DFT results

The Ge(Si) defect (site 1 of 2) in hexagonal Pd₂Si (11.1% Ge) was studied in DFT (PBEsol), where its density of states within about 0.4 eV of the Fermi energy equals 0.203 states/eV per atom.
Within DFT (PBE), Pd5CdSe (space group P4/mmm) is found to have a density of states within about 0.4 eV of the Fermi energy of 0.381 states/eV per atom.
The neutral Vac(C) defect in cubic NbC (54-atom cell) was studied in DFT (PBEsol), where its density of states within about 0.4 eV of the Fermi energy equals 0.390 states/eV per atom.
Within DFT (PBEsol), tetragonal TiH₂ is found to have a density of states within about 0.4 eV of the Fermi energy of 0.392 states/eV per atom.
The neutral Vac(Al) defect (site 1 of 3) in WAl₅ (space group P6₃22, hexagonal) (48-atom cell) was studied in DFT-LDA, where its density of states within about 0.4 eV of the Fermi energy equals 0.228 states/eV per atom.
Within WC, the Si(Al) defect (next to 4 Ag and 8 Al) in AgAl₃ (space group P4/mmm, tetragonal) (under -1% of biaxial strain in the (001) plane, 16.7% Si) is found to have a density of states within about 0.4 eV of the Fermi energy of 0.362 states/eV per atom.
The Pb(Hg) defect in CsCl-type LiHg (1 in 16) was studied in SCAN, where its density of states within about 0.4 eV of the Fermi energy equals 0.294 states/eV per atom.
TaWMo (space group I4mm, tetragonal) was studied in optB88-vdW, where its density of states within about 0.4 eV of the Fermi energy equals 0.440 states/eV per atom.
Mg3SnSe4 (space group Pm-3m) was studied in DFT (PBE), where its density of states within about 0.4 eV of the Fermi energy equals 0.083 states/eV per atom, its modulus of rigidity (Hill average) equals 33.85 GPa, its Young's modulus (Voigt–Reuss–Hill average) equals 84.63 GPa, its highest Γ-point phonon frequency of the simulation cell equals 150.0 cm⁻¹, its isotropic Poisson ratio (VRH) equals 0.250 and its polycrystalline longitudinal sound velocity equals 4.702 km/s.
Nb3HfO8 (space group Immm) was studied in DFT (r2SCAN), where its density of states within about 0.4 eV of the Fermi energy equals 0.282 states/eV per atom.
Within DFT (PBEsol), a neutral Si vacancy (next to 1 Co, 3 Ni and 1 Si) in HfCoNiSi2 (space group C2/m) (30-atom cell) is found to have a density of states within about 0.4 eV of the Fermi energy of 0.643 states/eV per atom.
TiNbCo₄ (space group F4̄3m, cubic) was studied in DFT-LDA, where its density of states within about 0.4 eV of the Fermi energy equals 1.400 states/eV per atom.
Within DFT (r2SCAN), BaCaNb₂O₆ (space group P4/mmm, tetragonal) is found to have a density of states within about 0.4 eV of the Fermi energy of 0.246 states/eV per atom.
WRe₂ (space group P3̄m1, trigonal) was studied in DFT (r2SCAN), where its density of states within about 0.4 eV of the Fermi energy equals 0.793 states/eV per atom.
Sn substituting for Sb in In2PSb (space group R-3m) (14.3% Sn) was studied in DFT (PBE), where its density of states within about 0.4 eV of the Fermi energy equals 0.463 states/eV per atom.
Within DFT (PBEsol), the C(P) defect (site 2 of 2) in TiP-type HfP (1 in 16) is found to have a density of states within about 0.4 eV of the Fermi energy of 0.254 states/eV per atom.